palladium interstitial in amorphous Ti35Al15N50, relaxed from the largest voids, site-averaged by RPBE on r2SCAN geometries (remark: the same calculation in r2SCAN missed its lab check; a learned potential made the glass; other atoms move most in some hops; the glass settled further at some sites; single hops understate the barrier to diffusion) => barrier of the easiest single hop 1.23 eV, solution energy at the easiest hop's saddle (against bulk Pd) 2.06 eV
platinum interstitial in amorphous Ru72B28, relaxed from the largest voids, site-averaged by PBEsol on r2SCAN geometries (remark: the same calculation in r2SCAN missed its lab check; a learned potential made the glass; other atoms move most in some hops; single hops understate the barrier to diffusion) => barrier of the easiest single hop 1.93 eV